Computed values

With r²SCAN, we obtain for Ca2Pd4Si3 [Cmce] a colour CIELAB (L*) of 80, a colour CIELAB (a*) of -1, a colour CIELAB (b*) of 11 and a colour CIELAB (C*) of 11.
Calculations on SrCaSn4 [F-43m] with r²SCAN yield a colour CIELAB (L*) of 87, a colour CIELAB (a*) of 3, a colour CIELAB (b*) of 15 and a colour CIELAB (C*) of 15.
With r2SCAN+rVV10, we obtain for AgMo6Se6 [C2/m] a colour CIELAB (L*) of 71, a colour CIELAB (a*) of -1, a colour CIELAB (b*) of -2 and a colour CIELAB (C*) of 3.
With r²SCAN, we obtain for Sr3Pd7Sb2 [P2/m] a colour CIELAB (L*) of 75, a colour CIELAB (a*) of 0.00, a colour CIELAB (b*) of 0.00 and a colour CIELAB (C*) of 0.00.
Calculations on Zn12InAl6 [R-3m] with r²SCAN yield a colour CIELAB (L*) of 94, a colour CIELAB (a*) of 0.00, a colour CIELAB (b*) of 0.00 and a colour CIELAB (C*) of 0.00.
Calculations on Pd4Ag3Au [I4/mmm] with r²SCAN yield a colour CIELAB (L*) of 79, a colour CIELAB (a*) of 1, a colour CIELAB (b*) of 4 and a colour CIELAB (C*) of 5.
Calculations on VFe2Pt [P4/mmm] with r²SCAN yield a colour CIELAB (L*) of 84, a colour CIELAB (a*) of -2, a colour CIELAB (b*) of 1 and a colour CIELAB (C*) of 3.
Calculations on Au2S [P4/nmm] with r2SCAN+rVV10 yield a colour CIELAB (L*) of 63, a colour CIELAB (a*) of 4, a colour CIELAB (b*) of -1 and a colour CIELAB (C*) of 4.